| Compound | System | Method | Remark | Result |
|---|---|---|---|---|
| hydrogen-terminated germanium (111) with one Ge-H bond per top-layer atom | etch step (*Ge)Ge(OH)3 + HF(g) → *GeH + GeF(OH)3(g) (HF breaking the last Ge-Ge back bond; once the site has reacted with 2 H2O), periodic slab with a lateral area of 1.25 nm² | r2SCAN+rVV10 | not checked against measurements; may include the relief of strain in an etched pit | reaction energy ΔE$_{r}$ (free reactants → free products) -0.26 eV; reaction energy from separated reactants to adsorbed products -0.73 eV; desorption energy E$_{des}$ of the volatile product 0.48 eV |
| CH$_{3}$OH* dissociation to CH$_{3}$O* and H* on the Rh(111) surface with 1.9 preadsorbed EtCp ligands per nm² | simulation cell of 1.57 nm² in the surface plane | r2SCAN+rVV10//rev-vdW-DF2 | not checked against measurements; the slab's lower magnetic state isn't used | reaction energy for separately adsorbed reactants and products -0.25 eV |
| Co(0001) surface, no adsorbates or surface termination groups | reaction Me* + H* → CH4 (ligand's removal by adsorbed hydrogen; following CH4 → Me* + H*), 0.84 nm² slab cell | RPBE//r2SCAN+rVV10 | not checked against measurements | net reaction energy to the desorbed, separated products -0.52 eV; energy change of reaction up to the adsorbed products -0.41 eV; desorption energy E$_{des}$ (gaseous product) -0.11 eV |
| reaction Al(CH3CH(CH2)CH3)2(MeCp)* → Al(CH3CH(CH2)CH3)2* + (MeCp)* on Al-terminated D023-ZrAl3(110) | - | rev-vdW-DF2 | this method puts whole depositions too far uphill | reaction energy for separately adsorbed reactants and products -0.73 eV |